{"formula": "wurtzite GaN", "sg": "P63mc", "case": "As on N's site next to interstitial H, charge 0, spin 1/2, about Cs symmetry, nucleus: Ga with 1 H at 1.82 Å and 3 N at 1.96 to 1.97 Å, with the most spin", "xc": "r2SCAN on HSE06 geometries", "remark": "this charge is never the stable one", "C_Q(⁶⁹Ga) [MHz]": 16.3, "net unpaired spin inside the atomic Voronoi polyhedron [electrons]": 0.232}